Calculated properties

* CaZnPb (P63mc), (10-10) surface, 12.2 Å film: r²SCAN surface energy 1.05 J/m²
* La₄N₂O(112̄0) (R3̄m), 7.2 Å thick: MACE-MPA-0 (machine-learned potential) surface energy 0.70 J/m²
* Sr₂P₂O₇ (distrontium diphosphate) (C2/m), (110) slab, 17.0 Å thick: HSE06 surface energy 0.51 J/m²
* UOS (P4/nmm), (100) surface, 5.6 Å film: PBEsol surface energy 1.13 J/m²
* Sr₂MgIn₂(100) (P4/mbm), 11.9 Å thick: HISS (remark: doubtful: it includes the strain energy of another functional's geometry) surface energy 0.60 J/m²
* SrNiO₃ (strontium nickelate) (P6₃mc), (101̄0) slab, 18.5 Å thick: LDA+U (remark: doubtful: it includes the strain energy of another functional's geometry) surface energy 0.91 J/m²
* Ti3Mo (Imma), (110) surface, 4.5 Å film: r²SCAN (remark: doubtful: it includes the strain energy of another functional's geometry) surface energy 2.07 J/m²
* NbWPd2Si2 (P21/m), (010) surface, 3.7 Å film: TM (remark: doubtful: it includes the strain energy of another functional's geometry) surface energy 2.48 J/m²
* UPS (P4/nmm), (100) surface, 14.8 Å film: LDA+SOC (remark: doubtful: it includes the strain energy of another functional's geometry) surface energy 1.59 J/m²
* Hf₂CuGe₂(010) (C2/m), 5.7 Å thick: r²SCAN surface energy 2.06 J/m²
* RuRh₂Co(112̄0) (R3̄m), 5.3 Å thick: r²SCAN (remark: doubtful) surface energy 2.59 J/m²
* UCu2As2 (P-3m1), (11-20) surface, 8.0 Å film: PBEsol surface energy 1.20 J/m²
* Pt₃Ni₇(110) (Pmm2), 6.3 Å thick: HSE06 (remark: doubtful: it includes the strain energy of another functional's geometry) surface energy 1.35 J/m²
* YPt₂GaGe(100) (P4/nmm), 4.1 Å thick: PBEsol surface energy 1.22 J/m²
* In₃BiTe₄(100) (I4/mmm), 12.5 Å thick: r²SCAN surface energy 0.24 J/m²
* Bi₃AsSe₂(010) (C2/c), 6.9 Å thick: HSE06 (remark: doubtful: it includes the strain energy of another functional's geometry) surface energy 0.37 J/m²